Computed values

When MnPO4 (C2/c) is calculated with r²SCAN+U, the frequency of the highest phonon mode is 1156 cm⁻¹, the ω_LO,max at Γ is 1156 cm⁻¹, the phonon band center is 499 cm⁻¹, the T_D derived from the average phonon frequency is 957 K, the largest phonon band gap is 221 cm⁻¹ and the zero-point energy is 92.8 meV atom⁻¹.

We ran r²SCAN+U on Ca2MnWO6 (R3) and found that its frequency of the highest phonon mode is 807 cm⁻¹, its ω_LO,max at Γ is 807 cm⁻¹, its phonon band center is 334 cm⁻¹, its T_D derived from the average phonon frequency is 641 K, its largest phonon band gap is 72 cm⁻¹ and its zero-point energy is 62.2 meV atom⁻¹.

When vacancy-ordered double perovskite rubidium hexachlorotitanate is calculated with r²SCAN+rVV10, the frequency of the highest phonon mode is 390 cm⁻¹, the ω_LO,max at Γ is 389 cm⁻¹, the phonon band center is 153 cm⁻¹, the T_D derived from the average phonon frequency is 293 K, the largest phonon band gap is 56 cm⁻¹ and the zero-point energy is 28.4 meV atom⁻¹.

We ran DFT-r2SCAN on calcium fluorovanadate (Ca5V3O12F) (P-1) and found that its frequency of the highest phonon mode is 937 cm⁻¹, its ω_LO,max at Γ is 937 cm⁻¹, its phonon band center is 363 cm⁻¹, its T_D derived from the average phonon frequency is 697 K, its largest phonon band gap is 339 cm⁻¹ and its zero-point energy is 67.6 meV atom⁻¹.